First-principles data

Within RPBE on r²SCAN+rVV10 geometries, single Ir atom on freestanding monolayer 1H-WSe$_2$ with a V_W defect (remark: not checked against measurements; a trap on the path costs more to leave; from below, a trap on the path costs more to leave; leaving the opening costs more) is found to have a penetration barrier from above, relative to the landing site of 0.14 eV and a ΔE‡ for upward passage through the sheet, relative to the landing site on the lower face of 0.14 eV.

wurtzite Al$_{0.67}$Sc$_{0.33}$N doped with 16.7% La on the cation sites ((0001) film, ε$_{xx}$ = ε$_{yy}$ = +3%, single SQS cell (Al$_{24}$Sc$_{16}$La$_8$N$_{48}$)) was studied in r²SCAN+rVV10 (remark: not checked against measurements), where its unit-cell edge length a equals 3.519 Å and its c-axis lattice parameter equals 4.976 Å.

An O atom (neighbours Ga at 1.87 Å (which has 4 O), In at 2.16 Å (5 O), Zn at 2.26 Å (5 O), In at 2.34 Å (5 O); 2.39 Å from the defect) at an O vacancy (charge +2; the missing O was bonded to 3 In and 1 Zn; nearest metals Zn at 1.7 Å, In at 2.2 Å, In at 2.3 Å, Ga at 3.1 Å and Ga at 3.3 Å) in amorphous-phase InGaZnO$_4$ (spectrum broadened by 1 eV, photon energies calibrated using the experimental ZnO peak) was studied in r²SCAN with half a core hole (remark: not checked against measurements; a learned potential made the glass; includes a lasting rearrangement of the glass), where its O K-edge absorption cross section at the 1st of 2 peaks equals 0.99 Mb and its O K-edge XANES peak height (absolute cross section, 2nd of 2 peaks) equals 1.29 Mb.

SrAu$_2$In$_2$ (space group #62) (geometry optimized at the r²SCAN level, axis convention b < a < c) was studied in r²SCAN with spin–orbit coupling, where its ballistic conductance per unit area across the (001) plane equals 0.246 ×10¹⁵ S/m², its ballistic conductance per unit area across the (100) plane equals 0.266 ×10¹⁵ S/m², its ballistic conductance per unit area across the (010) plane equals 0.435 ×10¹⁵ S/m², its ballistic conductance per unit area across the (110) plane equals 0.406 ×10¹⁵ S/m², its ballistic conductance per unit area across the (101) plane equals 0.268 ×10¹⁵ S/m² and its ballistic conductance per unit area across the (011) plane equals 0.420 ×10¹⁵ S/m².